Task: estimate the r2SCAN+rVV10 result for La5SbTe4 (space group R-3m).
Answer: compression modulus 60 GPa

Task: estimate the perturbation theory (r2SCAN) result for Cu2S (space group P4_32_12) (temperature: 900, bands: hse06, carriers: electrons, doping: 19).
Answer: high-frequency dielectric constant ε_∞ used in the AMSET calculation 11.7

Q: What does r2SCAN+rVV10 give for the (102) surface plane of Ca3PbSe4 (space group Pmmm)?
A: The surface energy is 0.50 J/m2.

Q: What does r2SCAN, for the best-conducting or the mean polarisation give for Zr5Ge4 (space group P4_12_12) (remark: above a zero of ε1 at 0.95 eV that is too damped to count)?
A: The energy of the lowest-lying plasmon mode for the most conducting or the mean polarization is 17.88 eV.

Task: estimate the DD-r2SCANH result for Na5Nd4Ge4O16F (space group I-4) (remark: 4f levels left out).
Answer: theoretical electronic band gap 7.39 eV

Q: What does r2SCAN meta-GGA give for Ba6Pt2Zn (space group C2/m)?
A: The compression modulus is 10 GPa.

Task: estimate the r2SCAN meta-GGA result for Ca10(PO4)6Se (space group P-3).
Answer: shear modulus of elasticity 45 GPa and Young's modulus (Y) 116 GPa

Q: What does r2SCAN meta-GGA give for MnFeAl4 (space group P4/mmm)?
A: The shear modulus of elasticity is 91 GPa and the Young's modulus (Y) is 215 GPa.

Task: estimate the r2SCANh result for LiLaW2O8 (space group P-1) (remark: without LO-TO splitting).
Answer: ω_max(Γ) 950 cm⁻¹

Task: estimate the r2SCAN meta-GGA result for CaCoN (space group P4_2/mmc).
Answer: mean free path above which phonons carry half of the heat at 300 K (Boltzmann transport, r²SCAN) 25.7 nm and relative weight of four-phonon processes in the scattering of heat-conducting phonons at 300 K (r2SCAN Boltzmann transport) 5.6 %

Task: estimate the r2SCAN+rVV10 result for the (100) surface plane of sulvanite Cu3NbSe4.
Answer: IP 4.75 eV

Q: What does r2SCAN, harmonic give for NbNiSi (space group Pnma) (element: Ni)?
A: The lowest zone-center optical phonon frequency from r2SCAN (imaginary modes shown as negative) is 115 cm⁻¹, the r2SCAN wavenumber of the highest optical mode at Γ excluding the non-analytical term is 424 cm⁻¹, the r2SCAN frequency of the softest cell-doubling mode (imaginary shown as negative) is 82 cm⁻¹, the largest imaginary phonon frequency (r2SCAN, given as negative, 0 if none) is 0 cm⁻¹, the r²SCAN maximum phonon frequency ω_max is 427 cm⁻¹ and the mean vibrational frequency from the r²SCAN functional is 250 cm⁻¹.

Task: estimate the r2SCAN meta-GGA result for VWNi6 (space group Pmm2) (remark: the magnetic order is undecided).
Answer: total magnetic moment per atom 0.00 Bohr magnetons per atom

Q: What does r2SCAN meta-GGA give for Mn2FeGe3 (space group Cmmm)?
A: The maximum atomic magnetic moment μ_max is 2.44 μ_B, the spontaneous magnetization is 0.81 T, the unsigned degree of spin polarisation at E_F is 6 % and the magnetic energy difference ΔE = E_other − E_FM (lowest-energy other order) is 8 meV per magnetic atom.

Task: estimate the r2SCAN+U result for Sr3LaMnCrO8 (space group Amm2).
Answer: V/N 13.1 Å^3/atom

Task: estimate the r2SCAN meta-GGA result for the (301) surface of V5Si3 (space group I4/mcm).
Answer: surface energy 2.73 J/m2

Q: What does r2SCANh give for Sr4As2O (space group I4/mmm)?
A: The optical permittivity ε_opt is 6.39, the lowest zone-center optical phonon frequency is 55 cm⁻¹ and the wavenumber of the highest vibrational mode at the Brillouin zone center with TO–LO splitting is 400 cm⁻¹.

Task: estimate the r2SCAN meta-GGA result for the (10-1) surface plane of Nb2VC2 (space group C2/c).
Answer: surface energy 2.11 J/m2

Q: What does r2SCAN meta-GGA give for the (10-1) surface plane of Zr2Te3 (space group C2/m)?
A: The work function φ is 4.13 eV.

Q: What does strained cells' stresses (r2SCAN) give for chalcopyrite ZnSiP2 (space group I-42d)?
A: The longitudinal elastic stiffness given to AMSET is 173 GPa.

Task: estimate the HSE06 hybrid DFT result for BaCaSn (space group Pnma).
Answer: theoretical smallest direct gap 0.69 eV, theoretical density 4.28 g/cm³ and energy relative to the most stable decomposition products -60 meV/atom

Task: estimate the r2SCAN+rVV10, without spin-orbit coupling, averaged at 300 K, over all directions result for Cd4ZnSe5 (space group R3m).
Answer: average effective mass of holes 0.847 mₑ

Q: What does Boltzmann equation in PET-MAD, on a structure that the potential relaxed and DFT didn't give for LaBO3 (space group Pnma) (temperature: 300)?
A: The off-diagonal fraction κ_OD/κ_L at 300 K (phonon Boltzmann transport, MLFF) is 9.36 %, the MLIP-BTE ratio of four-phonon to total scattering for heat-conducting modes at T = 300 K is 6.8 %, the mean free path above which phonons carry half of the heat at 300 K (Boltzmann transport, machine-learned potential) is 12.8 nm, the lattice thermal conductivity along the a axis at 300 K from the Boltzmann transport equation with a machine learning interatomic potential is 3.18 W m⁻¹ K⁻¹, the κ_L along b at 300 K (BTE, MLIP) is 3.36 W m⁻¹ K⁻¹ and the lattice thermal conductivity κ_L in the c direction at 300 K from the phonon BTE with a machine learning interatomic potential is 3.46 W m⁻¹ K⁻¹.

Q: What does Boltzmann equation in r2SCAN+rVV10 give for RbK2Ag3P2 (space group R-3m)?
A: The relative coherence contribution to the lattice thermal conductivity at 300 K (BTE, r2SCAN) is 7.50 %, the κ_ph anisotropy ratio (max/min, 300 K, r2SCAN-BTE) is 1.01, the minimum over directions of the lattice thermal conductivity κ_l at 300 K from r2SCAN Boltzmann transport is 1.31 W m⁻¹ K⁻¹, the mean ratio of phonon line width to phonon frequency at 300 K (DFT-BTE, r2SCAN) is 2.73 % and the average lattice thermal conductivity at 300 K from the Boltzmann transport equation with r2SCAN is 1.31 W m⁻¹ K⁻¹.